Simulation summary

Within PBEsol ΔSCF on r²SCAN geometries, Cl incorporated on the C sublattice in 4H-silicon carbide (P6₃mc) (4H polytype, charge +3, on the C site with 4 Si at 1.89 Å, atom: Si with 3 C at 1.82 Å and 1 Cl at 2.38 Å, 2.4 Å from the defect) (remark: such values missed their lab check; the frozen core may make Si's shifts 10 to 20% too large) is found to have a core-level Si 2p binding-energy shift (relative to the same site in the perfect crystal) of 2.00 eV and a core-level Si 2p binding-energy shift (relative to the mean over Si's sites in the perfect crystal) of 1.98 eV.
A Si atom (bonded to 1 H at 1.49 Å, 2 O at 1.62 to 1.64 Å and 1 Si at 2.48 Å; bonded to the added H; 0.1 Å into the Si from the interface) at interstitial H (charge 0; spin moment 1 μB; 0.4 Å into the Si from the interface) in a stack of Si4O5N2 on Si(001) was studied in HSE06 ΔSCF (remark: atoms' shifts narrowly missed their lab check; one small model of the interface; the mean of any spin-split line; the frozen core made Si's shifts 12% too large in test molecules), where its core-level Si 2p binding-energy shift (relative to the same atom without the defect) equals -0.15 eV.
Within HSE06 ΔSCF, a Si atom (bonded to 4 Si at 2.33 to 2.38 Å; 3.8 Å from the defect's centre; 8.5 Å into the Si from the interface) at a Si vacancy (charge -1; spin moment 1 μB; 6.7 Å into the Si from the interface) in a stack of SiO₂/Si(110) (remark: atoms' shifts narrowly missed their lab check; one small model of the interface; the mean of any spin-split line; the frozen core made Si's shifts 12% too large in test molecules) is found to have a core-level Si 2p binding-energy shift (relative to the mean line inside the Si without the defect) of -0.46 eV.
Within r²SCAN ΔSCF, a Si atom (bonded to 4 O at 1.60 to 1.68 Å; 3.1 Å into the amorphous SiO2 from the electrode's outer plane) in a stack of pair of (001) TiN electrodes separated by amorphous HfO₂ and amorphous SiO₂ (stack enriched in O by 1.7 atoms/nm²) (remark: atoms' shifts narrowly missed their lab check; one small model of the interface; the shift's zero is unsure by a few tenths of an eV; the frozen core made Si's shifts 12% too large in test molecules) is found to have a core-level Si 2p binding-energy shift (relative to the mean line 3 to 5.5 Å from the metal in the amorphous SiO2) of -0.07 eV.
Within r²SCAN ΔSCF, the F interstitial in diamond cubic silicon (charge +1, atom: Si with 1 F at 1.75 Å and 3 Si at 2.33 Å, 1.7 Å from the defect) (remark: such values missed their lab check; one k-point can split like atoms by about 0.3 eV; the frozen core may make Si's shifts 10 to 20% too large) is found to have a core-level Si 2p binding-energy shift (relative to the perfect crystal) of 1.60 eV, an initial-state part of the Si 2p shift (relative to the perfect crystal) of 1.45 eV and a final-state (screening) part of the Si 2p shift (relative to the perfect crystal) of 0.15 eV.
Zn incorporated on the Si sublattice in sinoite (disilicon dinitride oxide) (charge -2, atom: Si with 1 O at 1.56 Å and 3 N at 1.75 Å, 3.1 Å from the defect) was studied in HSE06 ΔSCF on r²SCAN geometries (remark: such values missed their lab check; the frozen core may make Si's shifts 10 to 20% too large), where its core-level Si 2p binding-energy shift (relative to the perfect crystal) equals -1.98 eV.
Within HSE06 ΔSCF, a Si atom (bonded to 4 O at 1.60 to 1.64 Å; 5.7 Å into the amorphous SiO2 from the interface) in a stack of bilayer model 2 of a-HfO₂ on top of a-SiO₂ (remark: atoms' shifts narrowly missed their lab check; one small model of the interface; the frozen core made Si's shifts 12% too large in test molecules) is found to have a core-level Si 2p binding-energy shift (relative to the mean line inside the amorphous SiO2) of 0.20 eV.
Within HSE06 ΔSCF, a Si atom (bonded to 4 C at 1.85 to 1.89 Å; 1.9 Å from the defect's centre; 1.4 Å into the 4H-SiC from the interface at the C face (000-1) of 4H-SiC) at a C dangling bond (backed by three Si) (charge 0; spin moment 1 μB; 0.9 Å into the 4H-SiC from the interface at the C face (000-1) of 4H-SiC) in a stack of polar-face SiO₂/4H-SiC interface model 4 (remark: atoms' shifts narrowly missed their lab check; one small model of the interface; the mean of any spin-split line; the frozen core made Si's shifts 12% too large in test molecules) is found to have a core-level Si 2p binding-energy shift (relative to the same atom without the defect) of -0.05 eV.